Calculated properties

Ti3Fe4Ge4 (space group Immm) by r2SCAN meta-GGA => net moment 0.00 μB/atom
Hf3TiN (space group Pm-3m) by r2SCAN meta-GGA => net moment 0.00 μB/atom
K2Mo2O5(C2O4)2·2H2O (space group P21/c) by r²SCAN+U+rVV10 => net moment 0.00 μB/atom
C17H19MnO2 (space group P-1) by r²SCAN+rVV10 => net moment 0.00 μB/atom
Sc6Sn2Ge (space group P-62m) by r2SCAN meta-GGA => net moment 0.66 μB/atom
NiIr2Cu (space group P4mm) by r2SCAN meta-GGA => net moment 0.13 μB/atom
Co2Ni13 (space group P-1) by r2SCAN meta-GGA => net moment 0.87 μB/atom
Sc6MgHf2 (space group P-6m2) by r2SCAN meta-GGA => net moment 0.00 μB/atom
NpTe (space group Fm-3m) by r²SCAN+rVV10 => net moment 0.00 μB/atom
Sc2Co5AlB2 (space group P4/mbm) by r2SCAN meta-GGA => net moment 0.01 μB/atom
Sc2FeSnSi (space group C2/m) by r2SCAN meta-GGA => net moment 0.00 μB/atom
HfCrGe (space group I4/mmm) by r2SCAN meta-GGA => net moment 0.00 μB/atom
EuPdIn4 (space group Cmcm) by r2SCAN meta-GGA => net moment 0.00 μB/atom
Hf4CoSi (space group I422) by r2SCAN meta-GGA => net moment 0.00 μB/atom
Ca2CoSbO6 (space group P21/m) by r²SCAN+U => net moment 0.00 μB/atom
La2AlSi2 (space group Pbam) by r2SCAN meta-GGA => net moment 0.00 μB/atom
Fe2RhSn (space group F-43m) by r2SCAN meta-GGA => net moment 1.42 μB/atom
Co2Fe3Nb(PO4)6 (space group R3) by r²SCAN+U => net moment 0.03 μB/atom
KTl3U2S6 (space group C2/m) by r²SCAN+rVV10 => net moment 0.00 μB/atom
SrNpIrO6 (space group P-31c) by r2SCAN meta-GGA => net moment 0.00 μB/atom
Cs2TlCu2F7 (space group I4/mmm) by r2SCAN meta-GGA => net moment 0.00 μB/atom
CsCoRe2O8 (space group C2/m) by r²SCAN+U => net moment 0.17 μB/atom
Na2SrMnI6 (space group R3) by r²SCAN+U+rVV10 => net moment 0.00 μB/atom
NbCoRhCu (space group F-43m) by r2SCAN meta-GGA => net moment 0.00 μB/atom
Ni3Cu (space group R-3m) by r2SCAN meta-GGA => net moment 0.51 μB/atom
La12YSn3 (space group P4/mmm) by r2SCAN meta-GGA => net moment 0.00 μB/atom
K2ZnCoF6 (space group P4/mmm) by r²SCAN+U => net moment 0.00 μB/atom
Mn4SnTe8 (space group R-3m) by r²SCAN+rVV10 => net moment 1.08 μB/atom
Fe4Rh (space group C2/m) by r2SCAN meta-GGA => net moment 2.44 μB/atom; vs experiment: Fe0.8Rh0.2 (alloy): saturation moment per atom 2.42 μB
Li3ScCd4 (space group P4/mmm) by r2SCAN meta-GGA => net moment 0.05 μB/atom
MgTiCoIr (space group F-43m) by r2SCAN meta-GGA => net moment 0.00 μB/atom
Na4Y3PuSe8 (space group R-3m) by r²SCAN+rVV10 => net moment 0.00 μB/atom